DFT results

According to r2SCAN meta-GGA, half-Heusler NiYSb has an ion-clamped dielectric constant of 16.7, an ε0 − ε∞ of 2.99, a refractive index (RI) of 4.08, a refractive index anisotropy (Δn) of 0.000, a normal-incidence reflectance below the band gap of 0.368 and an electronic part of the polarisability (αel) of 12.7 Å³ per formula unit. At the r2SCAN and r2SCAN+rVV10 level, NbAu₃Te₄ (space group P4̄3m, #215) (remark: signs depend on the cell's orientation) shows an electronic contribution to the electro-optic coefficient r41 of -0.55 pm/V. According to r2SCAN meta-GGA, ZnNi₄Ti₃ (space group R3̄m, #166) has an electron–phonon coupling constant λ of 0.87, a percentage of the electron-phonon coupling constant λ from the three lowest branches of 46 %, a superconducting transition temperature of 5.0 K, an anisotropic Tc of 5.4 K, a Tc (McMillan) of 5.4 K and an Allen–Dynes Tc of 5.7 K. According to r2SCAN meta-GGA, Cu₂SrO₂ (space group I4₁/amd, #141) has a strontium phonon band centre of 126 cm-1, a copper phonon band centre of 161 cm-1 and an oxygen phonon band centre of 399 cm-1.